First-principles data

We ran DFT-PBEsol on Cd2 Pb1 Se1 Te2 (010) (Cm) (6.8 Å thin film) and found that its valence band maximum below the vacuum level is 5.02 eV.
We ran HISS on an ultrathin sheet of Bi1 Sb1 Se1 Te2 (Cm) (layer number N = 1) and found that its valence band maximum below the vacuum level is 5.57 eV.
When the (001) surface of BiInS3 (Pnma) (19.5 Å film) is calculated with DFT-r2SCAN, the valence band maximum below the vacuum level is 6.18 eV.
We ran HISS on a (111) slab of Br6 Rb2 Zr1 (thickness: approx. 12 Å, indexing: ordered cell) and found that its valence band maximum below the vacuum level is 7.53 eV.
We ran SCAN on Br2 H1 K1 (100) (I4/mcm) (14.5 Å thin film) and found that its valence band maximum below the vacuum level is 7.01 eV.
We ran DFT-PBEsol on the (100) surface of CuHg2BS4 (I-4) (13.6 Å film) and found that its valence band maximum below the vacuum level is 5.60 eV.
We ran optPBE-vdW on La2 Sb2 Y1 (101) (P4/mbm) (7.7 Å thin film) and found that its valence band maximum below the vacuum level is 3.45 eV.
When hexagonal K<sub>3</sub>Bi (0001) (P6<sub>3</sub>/mmc) (21.7 Å thin film) is calculated with DFT-PBEsol, the valence band maximum below the vacuum level is 2.42 eV.
We ran DFT-r2SCAN on the (100) surface of MgZnO2 (Pna21) (8.5 Å film) and found that its valence band maximum below the vacuum level is 5.74 eV.
We ran DFT-PBEsol on the (100) surface of SnGe4C (I-4m2) (3.8 Å film, hydrogen-capped) and found that its valence band maximum below the vacuum level is 3.99 eV.
When the (010) surface of Ga2AlBAs4 (Cm) (9.6 Å film) is calculated with optPBE-vdW, the valence band maximum below the vacuum level is 5.17 eV.
When an ultrathin sheet of Ge1 Se4 Sn1 (P2<sub>1</sub>/m) (layer number N = 1) is calculated with BEEF-vdW, the valence band maximum below the vacuum level is 6.03 eV.
When an ultrathin sheet of F6 Fe1 Y1 is calculated with DFT-r2SCAN, the valence band maximum below the vacuum level is 8.79 eV.
We ran HSE12s on an ultrathin sheet of Cd1 Cl2 S1 Sn1 (Cmcm) (thickness of 2 layers) and found that its valence band maximum below the vacuum level is 6.36 eV.
When a (110) slab of Au1 Ba2 Sb1 (thickness: approx. 12 Å, indexing: ordered cell) is calculated with PBEsol+D3, the valence band maximum below the vacuum level is 3.06 eV.
We ran rev-vdW-DF2 on an ultrathin sheet of I1 Nb1 O2 (Pnma) (layer number N = 1) and found that its valence band maximum below the vacuum level is 5.78 eV.